Relaxed structures from a DFT study of an O vacancy near the interface of SiO2 on GaN(1-100)

They can include metastable forms and reference structures, such as a clean host or a free molecule. Learned potentials proposed many of the starting structures, and made any amorphous part.

A periodic cell (Ga80H4N80O69Si35, charge +1, net moment 1 μB), relaxed in HSE06:
268
Lattice="12.7344 0 0 0 10.3688 0 -0.7418 0.9081 25.2844" pbc="T T T"
N 10.888 4.693 0.426
Ga 10.902 2.719 0.603
N 4.566 4.827 0.623
Ga 1.389 8.034 0.608
N 1.458 10.024 0.609
Ga 1.402 2.783 0.695
N 7.706 4.601 0.702
N 1.391 4.736 0.678
Ga 10.926 7.926 0.661
Ga 7.735 8.009 0.702
N 10.845 9.881 0.653
Ga 4.588 2.868 0.805
Ga 4.546 8.047 0.808
N 4.614 10.001 0.833
Ga 7.727 2.687 0.949
N 7.691 9.98 0.91
Ga 12.516 0.228 1.504
Ga 12.481 5.414 1.478
N 12.508 2.178 1.581
Ga 9.332 5.353 1.551
Ga 2.965 5.468 1.598
N 9.339 7.302 1.635
N 12.546 7.367 1.591
Ga 9.341 0.202 1.729
Ga 2.983 0.272 1.698
N 9.4 2.147 1.73
N 2.979 2.222 1.692
Ga 6.163 5.416 1.651
N 2.916 7.41 1.676
N 6.155 7.359 1.689
Ga 6.141 0.258 1.841
N 6.107 2.197 1.837
Ga 12.515 2.813 3.42
N 2.978 4.8 3.44
N 9.353 4.764 3.423
N 12.51 4.776 3.356
Ga 12.536 7.997 3.427
N 12.532 9.961 3.382
Ga 2.972 2.844 3.509
Ga 9.376 2.811 3.524
N 6.157 4.792 3.495
Ga 2.946 8.014 3.505
Ga 6.163 7.989 3.526
Ga 9.355 7.96 3.47
N 9.356 9.919 3.531
N 2.972 9.972 3.507
Ga 6.153 2.842 3.61
N 6.154 9.939 3.616
Ga 1.359 5.418 4.341
Ga 10.951 5.409 4.348
Ga 1.359 0.239 4.375
Ga 10.968 0.213 4.384
N 1.361 2.196 4.385
N 10.966 2.17 4.416
Ga 4.555 5.433 4.403
Ga 7.774 5.411 4.391
N 1.361 7.37 4.418
N 4.546 7.378 4.431
N 7.768 7.356 4.427
N 10.963 7.359 4.394
Ga 4.547 0.237 4.463
Ga 7.776 0.217 4.457
N 4.543 2.192 4.465
N 7.779 2.177 4.452
Ga 1.375 2.826 6.219
Ga 10.953 2.819 6.238
N 1.378 4.783 6.197
N 4.575 4.787 6.245
N 7.777 4.775 6.237
N 10.951 4.776 6.205
Ga 1.384 8.009 6.25
Ga 10.968 7.998 6.234
N 1.382 9.965 6.221
N 10.964 9.953 6.231
Ga 4.567 2.832 6.276
Ga 7.78 2.821 6.272
Ga 4.563 8.008 6.269
Ga 7.774 8 6.259
N 4.563 9.959 6.284
N 7.776 9.952 6.285
Ga -0.202 5.417 7.145
Ga 2.966 5.424 7.136
N -0.202 2.183 7.162
N 2.963 2.188 7.151
N 6.178 2.187 7.171
N 9.371 2.183 7.191
Ga 6.182 5.418 7.151
Ga 9.372 5.41 7.154
N -0.185 7.37 7.208
N 2.967 7.377 7.205
N 6.167 7.369 7.176
N 9.381 7.363 7.167
Ga -0.193 10.597 7.157
Ga 2.964 10.601 7.162
Ga 6.17 10.598 7.168
Ga 9.379 10.595 7.163
Ga -0.204 2.828 8.98
Ga 2.981 2.83 8.966
Ga 6.189 2.831 8.994
Ga 9.363 2.823 9.023
N -0.199 4.786 8.995
N 2.976 4.789 8.975
N 6.197 4.785 8.998
N 9.377 4.775 9.005
Ga 6.175 8.008 9.008
Ga 9.392 8.007 8.99
N -0.184 9.958 8.997
N 2.981 9.964 8.998
N 6.177 9.958 8.998
N 9.38 9.962 9.005
Ga -0.158 8.011 9.051
Ga 2.984 8.019 9.05
N 1.388 2.175 9.866
N 4.586 2.18 9.868
Ga 1.393 5.447 9.901
Ga 4.583 5.433 9.868
Ga 7.794 5.397 9.938
Ga 10.953 5.401 9.949
N 7.795 7.352 9.885
Ga 1.403 10.58 9.927
Ga 4.579 10.59 9.906
Ga 7.768 10.613 9.891
Ga 10.972 10.602 9.915
N 7.764 2.2 9.962
N 10.956 2.192 9.951
N 4.58 7.384 9.977
N 10.981 7.358 9.964
N 1.424 7.394 10.078
Ga 1.402 2.87 11.636
Ga 4.579 2.842 11.659
N 1.388 4.835 11.719
N 4.592 4.8 11.675
Ga 7.813 8.025 11.669
N 10.989 9.949 11.749
N 4.569 9.957 11.732
N 7.765 9.969 11.703
Ga 7.741 2.822 11.817
Ga 10.963 2.838 11.78
N 7.82 4.767 11.807
N 10.937 4.79 11.812
Ga 4.625 8.023 11.824
Ga 10.977 8.007 11.766
N 1.414 9.933 11.759
Ga 1.464 8.015 11.982
N 2.974 2.232 12.519
N -0.137 2.156 12.63
Ga 3.018 5.402 12.642
Ga 6.176 5.368 12.648
N 6.288 7.325 12.629
Ga 9.361 10.569 12.626
N 6.114 2.138 12.723
N 9.365 2.135 12.658
Ga -0.182 5.349 12.746
N 9.376 7.406 12.689
Ga 6.165 10.542 12.675
Ga -0.156 10.563 12.683
Ga 2.996 10.622 12.705
Ga 9.373 5.42 12.814
N -0.185 7.318 12.937
N 3.139 7.38 13.057
H 9.393 2.417 13.637
Si 2.917 2.864 14.16
O 2.911 4.45 14.152
O 6 4.41 14.181
O 6.149 9.531 14.2
O 9.29 9.732 14.225
H 2.885 10.3 14.187
Si 0.062 2.771 14.26
Si 5.772 2.84 14.321
O -0.155 4.355 14.272
Si 6.405 7.958 14.271
Si 9.274 8.141 14.294
O -0.16 9.631 14.307
Si 12.175 8.112 14.472
O 9.512 5.079 14.609
O 1.532 2.31 14.792
O 4.292 2.352 14.818
Si 3.642 7.523 14.81
O 7.867 7.596 14.916
O 5.208 7.096 14.954
O 10.698 7.708 15.013
O 11.667 1.944 15.069
O 6.687 2.161 15.427
O 3.68 8.943 15.632
O 2.72 6.532 15.701
Si 9.378 4.729 16.168
O 7.921 4.151 16.491
Si 11.37 2.311 16.61
O 10.406 3.572 16.62
Si 7.281 2.723 16.811
O 8.247 1.492 17.13
Si 3.832 9.167 17.239
O 0.042 2.72 17.278
O 9.621 5.901 17.266
Si 2.626 6.441 17.321
O 10.766 1.054 17.422
Si -0.095 7.719 17.473
O 0.347 9.241 17.476
O 1.014 6.593 17.627
O 2.744 10.317 17.603
O 3.431 7.72 17.879
O 3.182 5.125 18.041
O 5.213 9.572 17.986
O 6.319 3.01 18.053
Si 9.339 1.071 18.196
O 11.321 7.45 18.28
Si 1.411 10.026 18.455
Si 9.988 6.563 18.679
Si 0.388 2.514 18.838
O 9.006 9.999 18.767
O 0.778 0.969 19.08
O 4.116 2.909 19.248
O 1.578 3.472 19.214
O 8.787 7.505 19.169
O 9.355 2.21 19.344
Si 3.031 4.083 19.291
Si 5.684 2.623 19.472
O 1.75 8.965 19.601
Si 5.542 9.889 19.572
O 11.876 2.933 19.741
O 5.929 1.067 19.765
Si 8.473 8.934 19.845
O 10.386 5.64 19.956
O 6.865 9.064 20.048
Si 10.54 2.383 20.436
O 4.2 9.626 20.459
O 6.305 3.455 20.718
O 3.141 4.751 20.738
Si 2.837 8.796 20.792
O 3.295 7.277 20.878
O 10.858 0.906 20.96
O 8.134 5.315 21.162
O 5.475 5.879 21.216
O 9.365 9.117 21.198
Si 9.729 5.08 21.351
O 10.054 3.5 21.482
Si 6.649 4.804 21.542
Si 3.877 5.94 21.506
O 12.003 8.986 21.778
Si 10.661 9.91 21.799
O 1.98 9.173 22.083
O 10.333 5.755 22.719
Si 0.527 9.299 22.793
O 3.474 5.825 23.077
O 0.282 10.881 23.129
O 6.655 4.677 23.16
O 10.492 10.416 23.311
O 8.197 11.045 23.836
O 2.615 0.869 23.851
O 8.259 6.573 23.944
O 5.416 11.066 23.897
Si 9.863 6.452 24.12
O 5.62 6.815 24.139
O 0.535 8.434 24.148
Si 9.728 1.03 24.301
Si 1.086 1.279 24.272
Si 6.882 5.84 24.257
O 10.082 2.59 24.374
O 0.788 2.842 24.377
Si 4.028 6.621 24.364
O 10.418 7.913 24.379
Si 4.015 1.288 24.508
O 4.053 2.881 24.548
O 3.466 8.097 24.522
H 7.048 8.717 24.473
Si 6.846 1.168 24.555
O 6.936 2.74 24.667
H 0.681 5.977 24.997

A periodic cell (Ga80H4N80O69Si35), relaxed in HSE06:
268
Lattice="12.7344 0 0 0 10.3688 0 -0.7418 0.9081 25.2844" pbc="T T T"
N 10.897 4.703 0.416
Ga 10.906 2.729 0.6
N 4.573 4.831 0.63
Ga 1.39 8.045 0.601
N 1.458 10.037 0.612
Ga 1.405 2.793 0.705
N 7.715 4.606 0.697
N 1.397 4.745 0.681
Ga 10.931 7.937 0.666
Ga 7.736 8.017 0.705
N 10.847 9.892 0.66
Ga 4.591 2.873 0.813
Ga 4.55 8.048 0.806
N 4.617 10.005 0.838
N 7.693 9.988 0.914
Ga 7.729 2.695 0.951
Ga 12.517 0.237 1.509
Ga 9.339 5.36 1.544
Ga 12.483 5.423 1.477
N 12.509 2.187 1.584
Ga 2.97 5.476 1.6
N 9.341 7.31 1.635
N 12.552 7.376 1.594
Ga 9.343 0.211 1.733
Ga 2.983 0.277 1.702
N 2.982 2.228 1.698
N 9.403 2.155 1.73
Ga 6.171 5.42 1.652
N 2.917 7.418 1.674
N 6.158 7.364 1.693
Ga 6.142 0.263 1.846
N 6.111 2.202 1.843
Ga 12.513 2.82 3.425
N 2.976 4.806 3.441
N 9.353 4.771 3.42
N 12.509 4.783 3.356
Ga 12.537 8.003 3.432
N 12.53 9.968 3.385
Ga 2.971 2.849 3.515
Ga 9.375 2.818 3.526
N 6.158 4.798 3.497
Ga 2.944 8.019 3.507
Ga 6.162 7.993 3.532
Ga 9.355 7.966 3.474
N 9.355 9.925 3.533
N 2.968 9.977 3.509
Ga 6.152 2.847 3.616
N 6.152 9.943 3.619
Ga 1.356 5.423 4.347
Ga 1.356 0.244 4.382
Ga 10.966 0.217 4.391
N 1.359 2.201 4.388
N 10.964 2.176 4.418
Ga 4.553 5.437 4.407
Ga 7.775 5.416 4.395
Ga 10.95 5.414 4.353
N 1.359 7.375 4.421
N 4.543 7.382 4.431
N 7.769 7.361 4.429
N 10.962 7.364 4.397
Ga 4.543 0.24 4.468
Ga 7.774 0.221 4.463
N 4.541 2.197 4.467
N 7.78 2.182 4.454
Ga 1.368 2.828 6.227
Ga 10.948 2.822 6.245
N 1.371 4.785 6.199
N 4.567 4.79 6.245
N 7.774 4.779 6.238
N 10.946 4.779 6.206
Ga 10.965 8 6.244
N 1.374 9.967 6.223
N 10.959 9.955 6.233
Ga 4.559 2.834 6.283
Ga 7.777 2.824 6.278
Ga 1.376 8.01 6.26
Ga 4.553 8.01 6.275
Ga 7.771 8.002 6.269
N 4.553 9.961 6.285
N 7.771 9.954 6.286
Ga 2.958 5.425 7.144
N -0.208 2.184 7.165
N 2.956 2.188 7.153
N 6.172 2.188 7.169
N 9.366 2.184 7.192
Ga -0.208 5.418 7.156
Ga 6.176 5.419 7.155
Ga 9.369 5.412 7.164
N -0.192 7.371 7.217
N 2.959 7.378 7.209
N 6.159 7.37 7.171
N 9.378 7.365 7.173
Ga -0.199 10.596 7.17
Ga 2.953 10.601 7.172
Ga 6.161 10.598 7.169
Ga 9.375 10.595 7.171
Ga -0.215 2.824 8.992
Ga 2.966 2.827 8.975
Ga 6.179 2.83 8.996
Ga 9.359 2.822 9.032
N -0.209 4.783 8.998
N 2.963 4.786 8.977
N 6.186 4.784 8.995
N 9.372 4.775 9.007
Ga 6.162 8.006 9.008
Ga 9.394 8.004 9.01
N -0.195 9.954 9.003
N 2.963 9.961 9.002
N 6.162 9.957 8.991
N 9.373 9.96 9.005
Ga -0.169 8.005 9.075
Ga 2.963 8.015 9.066
N 1.377 2.167 9.871
N 4.576 2.177 9.863
Ga 1.38 5.445 9.918
Ga 4.571 5.429 9.872
Ga 7.785 5.395 9.941
N 7.782 7.348 9.871
Ga 4.564 10.585 9.906
Ga 7.755 10.611 9.885
Ga 10.963 10.592 9.935
N 7.754 2.199 9.956
N 10.947 2.186 9.956
Ga 10.948 5.404 9.967
N 4.567 7.38 9.971
N 10.975 7.359 9.991
Ga 1.385 10.569 9.952
N 1.41 7.39 10.096
Ga 1.382 2.859 11.648
Ga 4.564 2.836 11.661
N 1.373 4.822 11.727
N 4.578 4.792 11.674
Ga 7.799 8.02 11.657
N 4.55 9.95 11.723
N 7.744 9.966 11.685
Ga 7.73 2.819 11.816
Ga 10.958 2.833 11.794
N 7.806 4.762 11.802
N 10.932 4.783 11.818
Ga 4.6 8.016 11.825
Ga 11 7.989 11.835
N 1.39 9.92 11.776
N 10.972 9.938 11.754
Ga 1.419 8 12.042
N 2.962 2.216 12.515
N -0.151 2.134 12.636
Ga 3.002 5.398 12.649
Ga 6.163 5.363 12.649
N 6.267 7.319 12.61
Ga 9.344 10.561 12.615
N 6.101 2.127 12.713
N 9.35 2.129 12.651
N 9.343 7.404 12.667
Ga -0.186 10.523 12.738
Ga 6.149 10.533 12.664
Ga 2.976 10.605 12.709
Ga -0.193 5.365 12.776
Ga 9.364 5.425 12.812
N -0.2 7.309 13.007
N 3.129 7.372 13.062
H 9.375 2.407 13.632
O 2.909 4.428 14.147
Si 2.909 2.845 14.157
O 5.993 4.39 14.174
O 6.113 9.521 14.183
O 9.197 9.741 14.208
H 2.9 10.283 14.192
Si 0.056 2.754 14.261
Si 5.763 2.821 14.315
O -0.152 4.336 14.276
Si 6.384 7.951 14.254
Si 9.235 8.148 14.275
O -0.207 9.601 14.325
O 9.518 5.035 14.587
Si 12.19 8.07 14.695
O 1.527 2.287 14.788
O 4.285 2.332 14.812
Si 3.639 7.51 14.821
O 5.204 7.078 14.938
O 7.834 7.58 14.895
O 10.61 7.703 14.983
O 11.663 1.939 15.079
O 6.675 2.127 15.415
O 3.684 8.927 15.647
O 2.752 6.496 15.697
Si 9.379 4.719 16.155
O 7.919 4.122 16.438
Si 11.387 2.319 16.621
O 10.422 3.581 16.628
Si 7.285 2.704 16.786
O 8.266 1.49 17.113
Si -0.08 7.707 17.091
O 0.063 2.715 17.286
O 9.559 5.884 17.254
Si 2.606 6.428 17.322
Si 3.842 9.14 17.26
O 10.783 1.066 17.438
O 0.4 9.216 17.433
O 1.022 6.606 17.573
O 2.776 10.297 17.646
O 3.465 7.682 17.882
O 6.331 2.998 18.033
O 3.175 5.103 18.037
O 5.237 9.549 17.992
O 11.372 7.439 18.052
Si 9.355 1.109 18.198
Si 1.404 9.962 18.442
Si 10.075 6.627 18.584
Si 0.417 2.462 18.84
O 9.004 10.068 18.815
O 0.763 0.912 19.075
O 8.871 7.563 19.114
O 1.635 3.38 19.228
O 9.378 2.275 19.32
O 4.177 2.953 19.317
Si 3.044 4.083 19.297
Si 5.739 2.624 19.475
O 1.783 8.943 19.618
Si 5.57 9.884 19.57
O 5.971 1.064 19.756
O 11.921 2.919 19.752
Si 8.503 8.945 19.84
O 10.442 5.724 19.911
O 6.889 9.049 20.05
Si 10.553 2.43 20.425
O 4.232 9.65 20.471
O 6.414 3.444 20.706
O 3.093 4.796 20.731
Si 2.865 8.82 20.801
O 10.809 0.956 20.995
O 3.361 7.319 20.957
O 8.164 5.388 21.124
O 5.478 5.83 21.214
O 9.377 9.119 21.211
Si 9.768 5.162 21.288
O 10.083 3.579 21.444
Si 6.705 4.812 21.518
Si 3.885 5.934 21.515
O 12.016 9.029 21.769
Si 10.661 9.935 21.799
O 2.001 9.219 22.09
O 10.343 5.814 22.691
Si 0.541 9.332 22.779
O 6.733 4.686 23.142
O 3.489 5.793 23.091
O 0.283 10.912 23.13
O 10.498 10.413 23.326
O 8.2 11.055 23.843
O 2.616 0.883 23.862
O 5.417 11.07 23.902
O 8.273 6.613 23.961
Si 9.878 6.475 24.105
O 5.63 6.801 24.129
O 0.546 8.464 24.137
Si 6.906 5.846 24.247
Si 9.733 1.036 24.303
Si 1.087 1.298 24.276
O 10.086 2.596 24.375
O 0.795 2.861 24.385
Si 4.039 6.611 24.363
O 10.443 7.927 24.389
Si 4.019 1.295 24.514
O 3.479 8.089 24.524
H 7.031 8.729 24.475
Si 6.847 1.174 24.558
O 4.06 2.887 24.557
O 6.926 2.747 24.67
H 0.687 5.98 24.998
